First-principles data

Q: What does r2SCAN give for CsRbLi4Br6 (C2/m)?
A: The avg. 1NN shell distance (Br site) is 2.688 Å.

Task: estimate the PBEsol result for CsVBr₆ (No. 12).
Answer: avg. 1NN shell distance (Br site) 2.424 Å